Crystal; Space group; System; Method; Surface energy [J/m2]
CsSnSbBr6(11-20) surface; No. 149; d_slab = 7.4 Å; r2SCAN meta-GGA; 0.07